DFT results

At the rev-vdW-DF2 level, H(ads) on Mo(321) carrying 1.8 preadsorbed ethylbenzene molecules per square nanometre (1.67 nm² cell, PhEt: ethylbenzene) shows a net Bader charge on the adsorbate of -0.47 e, a work function change on adsorption of 0.16 eV and a highest harmonic wavenumber of the adsorbate of 1249 cm-1. At the rev-vdW-DF2 level, RhCp(CO)2 adsorbed on Rh(211) precovered with 11.2 H per nm² (1.78 nm² cell) (remark: an adsorbate's ring lies on the surface, and has nearly left its metal) shows a net Bader charge on the adsorbate of -0.32 e, a work function change on adsorption of -0.42 eV and a highest harmonic wavenumber of the adsorbate of 3124 cm-1. According to rev-vdW-DF2, CH3CH2I adsorbed on Ir(111) precovered with 2.9 PF3 per nm² (1.03 nm² cell) has a net Bader charge on the adsorbate of 0.34 e, a work function change on adsorption of -0.85 eV and a highest harmonic wavenumber of the adsorbate of 3069 cm-1. According to r2SCAN+rVV10, HBr adsorbed on a bare TiC(100) slab (coverage 0.82 per nm², intact) (remark: at best metastable, as a reacted form is lower in r2SCAN+rVV10) has a net Bader charge on the adsorbate of 0.00 e and a work function change on adsorption of -0.23 eV. According to rev-vdW-DF2, SiHI$_{2}$ on Si-terminated tetragonal MoSi$_{2}$(112) with 1.8 C$_{6}$H$_{6}$ nm⁻² preadsorbed (1.65 nm² cell) has a net Bader charge on the adsorbate of -0.29 e, a work function change on adsorption of 0.31 eV and a highest harmonic wavenumber of the adsorbate of 2076 cm-1. According to rev-vdW-DF2, Si2Cl6 adsorbed on Ni-terminated δ-Ni2Si(100) (axes b < a < c) precovered with 3.8 CO per nm² (1.05 nm² cell) has a net Bader charge on the adsorbate of -0.01 e, a work function change on adsorption of -0.23 eV and a highest harmonic wavenumber of the adsorbate of 587 cm-1. According to rev-vdW-DF2, cyclo[CH(SiCl)CHCHCHCH] adsorbed on Sc/Si-terminated ScSi(010) (axes c < a < b) (remark: some starts fell apart, so it may be short-lived) has a net Bader charge on the adsorbate of -1.06 e and a work function change on adsorption (one adsorbate per 1.16 nm²) of 0.51 eV. According to r2SCAN+rVV10, SiH2(NHtBu)2 adsorbed on bare Si0.5Ge0.5(100), with buckled dimers (p(2×2)) (coverage 0.41 per nm², intact) (remark: one random arrangement of the alloy; at best metastable, as a reacted form is lower in r2SCAN+rVV10) has a net Bader charge on the adsorbate of -0.07 e and a vacuum level shift on adsorption of -0.82 eV. At the r2SCAN+rVV10 level, SiMe3Cl adsorbed on bare tetragonal SrTiO3(001), SrO-ended (coverage 0.83 per nm², intact) (remark: the real surface's reconstruction is left out; at best metastable, as a reacted form is lower in r2SCAN+rVV10) shows a net Bader charge on the adsorbate of -0.07 e and a vacuum level shift on adsorption of -0.10 eV. At the r2SCAN+rVV10 level, GaMe3 adsorbed on graphite(0001) (coverage 0.77 per nm², intact) shows a net Bader charge on the adsorbate of -0.01 e and a work function change on adsorption of 0.07 eV. According to r2SCAN+rVV10, Al(C2H5)3 adsorbed on clean Al(111) (coverage 0.91 per nm², intact) (remark: some Bader basins are ill defined) has a net Bader charge on the adsorbate of -0.19 e. According to r2SCAN+rVV10, Hf(NMe2)4 adsorbed on GaN(10-10), with one OH on each top Ga and one H on each top N (coverage 1.01 per nm², intact) (remark: at best metastable, as a reacted form is lower in r2SCAN+rVV10) has a net Bader charge on the adsorbate of 0.05 e and a vacuum level shift on adsorption of 0.16 eV. At the r2SCAN+rVV10 level, O2 adsorbed on bare Cu(110) (coverage 0.93 per nm², intact) (remark: at best metastable, as a reacted form is lower in r2SCAN+rVV10) shows a net Bader charge on the adsorbate of -1.23 e, a work function change on adsorption of 0.34 eV and a magnitude of the adsorbate's Hirshfeld spin moment of 0.00 μB. According to rev-vdW-DF2, Ru(Me-amd)2(CO)2 adsorbed on Ru(10-15) precovered with 1.8 Me-amd per nm² (1.69 nm² cell, Me-amd: N,N'-dimethylacetamidinate) has a net Bader charge on the adsorbate of -1.21 e, a work function change on adsorption of -0.23 eV and a highest harmonic wavenumber of the adsorbate of 3084 cm-1. At the r2SCAN+rVV10 level, SiMe3Cl adsorbed on α-cristobalite SiO2(101) with 4.9 Si-H per nm² (coverage 0.61 per nm², intact) shows a net Bader charge on the adsorbate of 0.01 e and a vacuum level shift on adsorption of -0.27 eV. According to rev-vdW-DF2, CH$_{3}$ adsorbed on (100)-oriented, Co/Si-terminated CoSi after prior adsorption of 4.3 PF$_{3}$ per nm² (1.17 nm² cell) has a net Bader charge on the adsorbate of -0.59 e, a work function change on adsorption of -0.10 eV and a highest harmonic wavenumber of the adsorbate of 3095 cm-1.